{"compound": "Al5InAs6 (aluminum indium arsenide)", "space_group": "Cm, no. 8", "system": "(010) face, 12.2 Å slab", "method": "revPBE", "VBM depth below vacuum [eV]": 5.10}
{"compound": "CdI2-type GeI2", "system": "2D sheet, 4-layer", "method": "rev-vdW-DF2", "VBM depth below vacuum [eV]": 5.97}
{"compound": "zinc-blende BP(110)", "space_group": "F-43m, no. 216", "system": "11.3 Å slab", "method": "DFT (PBEsol)", "VBM depth below vacuum [eV]": 5.56}
{"compound": "ordered In0.4Ga0.2Al0.4P(11-20)", "space_group": "R3m, no. 160", "system": "6.0 Å slab", "method": "DFT (PBEsol)", "VBM depth below vacuum [eV]": 5.49}
{"compound": "O1-NiO2", "system": "2D sheet, 4-layer", "method": "DFT (r2SCAN)", "VBM depth below vacuum [eV]": 8.59}
{"compound": "ordered InTe0.5Se0.5", "space_group": "Pmn2_1, no. 31", "system": "2D sheet, thickness 1 layer", "method": "HSEsol", "VBM depth below vacuum [eV]": 6.14}
{"compound": "AlN (aluminum nitride)", "system": "(10-10) face, 8.1 Å slab", "method": "LAK", "VBM depth below vacuum [eV]": 5.89, "measured": "AlN (P63mc): ionisation energy = 9.5 eV (air-exposed epitaxial film, unchanged after sputter and anneal, synchrotron ARUPS)"}
{"compound": "InI (indium iodide)", "space_group": "Cmcm, no. 63", "system": "(010) face, 12.4 Å slab", "method": "DFT (r2SCAN)", "VBM depth below vacuum [eV]": 4.87}
{"compound": "ordered SnS0.5Se1.5", "space_group": "Pc, no. 7", "system": "2D sheet, 2-layer", "method": "DFT (LDA)", "remark": "doubtful", "VBM depth below vacuum [eV]": 6.21}
{"compound": "ordered HfSSe0.5Te0.5", "system": "2D sheet", "method": "DFT (PBEsol)", "VBM depth below vacuum [eV]": 4.93}
{"compound": "Ga3As2Sb(100)", "space_group": "I-4m2, no. 119", "system": "8.2 Å slab", "method": "hybrid DFT (HSE06)", "VBM depth below vacuum [eV]": 5.04}
{"compound": "ordered Sn0.5Ge0.5Se", "space_group": "Pmc2_1, no. 26", "system": "2D sheet, 3-layer", "method": "rev-vdW-DF2", "remark": "doubtful", "VBM depth below vacuum [eV]": 4.95}
{"compound": "HfSTe", "system": "substitutional vanadium on the hafnium site in a sheet, 14.3% V-doped, at an in-plane biaxial strain of +2%", "method": "HSEsol", "remark": "doubtful: the k-mesh, or the interpolation on it, may be too coarse", "VBM depth below vacuum [eV]": 5.40}
{"compound": "ordered WS1.5Se0.5", "space_group": "Pm, no. 6", "system": "2D sheet, 2-layer", "method": "HSE06@PBE", "remark": "doubtful", "VBM depth below vacuum [eV]": 5.39}
{"compound": "Li2HCl(10-10)", "space_group": "R-3m, no. 166", "system": "4.8 Å slab", "method": "DFT (PBEsol)", "VBM depth below vacuum [eV]": 5.60}
{"compound": "InGaSeTe", "system": "neutral Se-on-Te antisite in a sheet, 36-atom cell", "method": "HSE06@PBE", "remark": "doubtful", "VBM depth below vacuum [eV]": 5.32}
{"compound": "Bi2Te3 (bismuth telluride)", "space_group": "R-3m, no. 166", "system": "2D sheet, 3-layer", "method": "PBE+D3(BJ)", "VBM depth below vacuum [eV]": 4.88, "measured": "Bi2Te3 (R-3m): ionisation energy = 5.3 eV (photoemission threshold)"}
{"compound": "M'-YTaO4", "space_group": "P2/c", "system": "(010) surface, 10.8 Å film", "method": "AM05", "VBM depth below vacuum [eV]": 7.37}
{"compound": "alpha-quartz SiO2", "space_group": "P3221", "system": "(0001) surface, 9.1 Å film", "method": "RPBE", "VBM depth below vacuum [eV]": 8.25, "measured": "SiO2 (amorphous): ionisation energy = 9.4 eV"}
{"compound": "vacancy-ordered double perovskite Rb2PdCl6(111)", "system": "11.4 Å slab", "method": "vdW-DF", "VBM depth below vacuum [eV]": 6.54}
{"compound": "SnSiO4", "space_group": "Cmmm", "system": "(010) surface, 16.3 Å film", "method": "HSE06@PBE", "VBM depth below vacuum [eV]": 8.48}
{"compound": "ordered Hf0.5Ti0.5O2(100)", "space_group": "Pmn2_1, no. 31", "system": "7.8 Å slab", "method": "DFT (PBE)", "VBM depth below vacuum [eV]": 7.44}
{"compound": "ordered PbS0.25Se0.75(110)", "space_group": "P4/mmm, no. 123", "system": "15.1 Å slab", "method": "DFT (PBEsol)", "VBM depth below vacuum [eV]": 4.43}
{"compound": "β-Ge3N4(0001)", "system": "6.2 Å slab", "method": "DFT (PBE)", "VBM depth below vacuum [eV]": 6.20}